At the PET-MAD-S 1.6 (machine-learned potential) level, a neutral Cd-on-Te antisite defect (next to 3 Cd and 3 Pb) in rhombohedral lead cadmium tin telluride (Pb2CdSnTe4) in R3m, rhombohedral (32-atom supercell, elemental reference states) shows a formation energy E_f of 1.80 eV. At the HSE06+D3(BJ) level, a neutral vacant Nb site in trigonal NbW3S6Se2 in P3m1, trigonal (48-atom supercell, elemental reference states) (remark: doubtful: it includes the strain energy of another functional's geometry) shows a formation energy E_f of 6.64 eV. At the DFT (r2SCAN) level, a neutral vacant Zn site (site 1 of 3) in monoclinic magnesium cadmium zinc sulfide (MgCd2Zn3S6) in Cm, monoclinic (36-atom supercell, elemental reference states) shows a formation energy E_f of 4.77 eV. At the rMS-RPBEl level, a neutral vacant Al site in cubic Mn-Fe-Al compound MnFe2Al in F-43m, cubic (32-atom supercell, elemental reference states) (remark: doubtful: it includes the strain energy of another functional's geometry) shows a formation energy E_f of -0.56 eV. According to hybrid DFT (HSE06), a neutral vacant Sc site in hexagonal Sc-Pt-Al compound ScPt3Al2 in P63/mmc, hexagonal (48-atom supercell, elemental reference states) (remark: doubtful: it includes the strain energy of another functional's geometry) has a formation energy E_f of 4.77 eV. According to MS1, a neutral Ta-on-W antisite in TaWS4 in Pmmn (24-atom cell, from the pure elements) (remark: doubtful: it includes the strain energy of another functional's geometry) has a formation energy E_f of -0.72 eV. At the DFT (r2SCAN) level, a neutral vacant Na site (site 1 of 2) in tetragonal sodium gallium iodide (Na3GaI4) in I4/mmm, tetragonal (32-atom supercell, elemental reference states) shows a formation energy E_f of 2.84 eV. At the r2SCAN+SOC level, a neutral vacant vanadium site (site 1 of 7) in orthorhombic V-W compound V15W in Cmmm, orthorhombic (supercell of 32 atoms, under tungsten-rich conditions) shows a formation energy E_f of 2.97 eV. According to DFT (r2SCAN), a neutral vacant Al site (next to 11 Al and 1 Cu) in triclinic Cu-Al compound CuAl7 in P1, triclinic (supercell of 32 atoms, under copper-rich conditions) has a formation energy E_f of 0.61 eV. At the MS1 level, a neutral S interstitial in AuCu2GaS4 in I-42m (32-atom cell, from the pure elements) (remark: doubtful: it includes the strain energy of another functional's geometry) shows a formation energy E_f of 1.42 eV. At the hybrid DFT (HSE06) level, a neutral Ga-on-Ag antisite in AgZn2GaO4 in I-42m (32-atom cell, from the pure elements) (remark: doubtful: it includes the strain energy of another functional's geometry) shows a formation energy E_f of -0.14 eV. According to r2SCAN+rVV10, a neutral Ti-on-Sn antisite defect (site 1 of 2) in triclinic titanium tin platinum selenide (TiSn2PtSe8) in P1, triclinic (24-atom supercell, elemental reference states) has a formation energy E_f of -1.82 eV. At the HSE06+D3(BJ) level, a neutral vacant O site (3-fold site) in monoclinic CuSO3 in C2/m, monoclinic (30-atom supercell, elemental reference states) (remark: doubtful: it includes the strain energy of another functional's geometry) shows a formation energy E_f of 3.10 eV. At the DFT (r2SCAN) level, a neutral Au-on-Ge antisite in SrAuAl4Ge2 in R-3m (32-atom cell, from the pure elements) shows a formation energy E_f of 0.15 eV. According to r2SCAN+SOC, a neutral Pd-on-Ge antisite (next to 6 Nb and 3 Pd) in NbPdGe in P-62m (27-atom cell, from the pure elements) (remark: doubtful: it includes the strain energy of another functional's geometry) has a formation energy E_f of 1.28 eV. At the DFT-PBEsol level, a neutral H interstitial in Ga3NPAs in P3m1 (48-atom cell, from the pure elements) shows a formation energy E_f of -0.28 eV. According to DFT-PBEsol, a neutral vacant vanadium site in monoclinic strontium aluminum vanadium oxide (SrAlVO5) in C2/c, monoclinic (32-atom supercell, elemental reference states) has a formation energy E_f of 12.32 eV. At the DFT (LDA) level, a neutral vacant S site in orthorhombic cesium nickel sulfide (Cs2Ni3S4) in Fmmm, orthorhombic (36-atom supercell, elemental reference states) (remark: doubtful: it includes the strain energy of another functional's geometry) shows a formation energy E_f of 2.89 eV. According to DFT-PBEsol, a neutral vacant P site (site 2 of 2) in monoclinic ordered Ga0.5Al2.5N2P in Cm, monoclinic (24-atom supercell, elemental reference states) has a formation energy E_f of 2.38 eV. At the PET-MAD-S 1.6 (machine-learned potential) level, a neutral Sc-on-Ir antisite defect in L12 ScIr3 (supercell of 32 atoms, under scandium-rich conditions) shows a formation energy E_f of -1.42 eV. At the DFT-PBEsol level, a neutral vacant Pd site (site 1 of 5) in tetragonal Nb-Pd-Au compound NbPd14Au in P4/mmm, tetragonal (32-atom supercell, elemental reference states) shows a formation energy E_f of 1.77 eV. At the AM05 level, a neutral La-on-Ba antisite defect in rhombohedral barium magnesium lanthanum selenide (Ba3MgLa3Se8) in R-3m, rhombohedral (30-atom supercell, elemental reference states) (remark: doubtful: it includes the strain energy of another functional's geometry) shows a formation energy E_f of 0.66 eV. At the DFT (r2SCAN) level, a neutral vacant P site in tetragonal rubidium manganese phosphide (RbMnP) in P4/nmm, tetragonal (24-atom supercell, elemental reference states) (remark: doubtful: it includes the strain energy of another functional's geometry) shows a formation energy E_f of 3.01 eV. According to DFT (r2SCAN), a neutral vacant Ge site (site 7 of 8) in monoclinic titanium platinum palladium germanide (Ti2PtPdGe2) in Pm, monoclinic (48-atom supercell, elemental reference states) has a formation energy E_f of 4.07 eV. At the rev-vdW-DF2 level, a neutral interstitial F atom in monoclinic lead cadmium selenide (PbCd2Se3) in C2/c, monoclinic (36-atom supercell, elemental reference states) (remark: doubtful: it includes the strain energy of another functional's geometry) shows a formation energy E_f of -1.81 eV. According to SevenNet-0 (machine-learned potential), a neutral Ga-on-Sb antisite defect (next to 2 Al and 2 Ga) in orthorhombic ordered Ga0.75Al0.25Sb in C2221, orthorhombic (32-atom supercell, elemental reference states) has a formation energy E_f of 0.87 eV. At the DFT-PBEsol level, a neutral vacant Pt site (5-fold site) in tetragonal lanthanum platinum indium silicide (La2Pt3InSi4) in P-4m2, tetragonal (30-atom supercell, elemental reference states) shows a formation energy E_f of 2.62 eV. At the DFT-PBEsol level, a neutral vacant O site (next to 1 Sb and 2 V) in tetragonal SbVO4 in I41md, tetragonal (24-atom supercell, elemental reference states) shows a formation energy E_f of 3.51 eV. According to rMS-RPBEl, the neutral Al self-interstitial in tetragonal Sc-Ti-Al compound Sc12TiAl3 in P4/mmm, tetragonal (32-atom supercell, elemental reference states) (remark: doubtful: it includes the strain energy of another functional's geometry) has a formation energy E_f of 1.61 eV. At the r2SCAN+rVV10 level, a neutral Ti-on-Mo antisite (site 3 of 3) in TiMo3S6Se2 in Pm (24-atom cell, from the pure elements) shows a formation energy E_f of -0.46 eV. At the hybrid DFT (HSE06) level, a neutral interstitial H atom in tetragonal Mn-Pd-Ga compound MnPd14Ga in P4/mmm, tetragonal (32-atom supercell, elemental reference states) (remark: doubtful: it includes the strain energy of another functional's geometry) shows a formation energy E_f of -0.19 eV. At the r2SCAN+D3(BJ) level, a neutral vacant Ra site in trigonal radium strontium sulfide (RaSr2S3) in P-3m1, trigonal (24-atom supercell, elemental reference states) shows a formation energy E_f of 7.65 eV.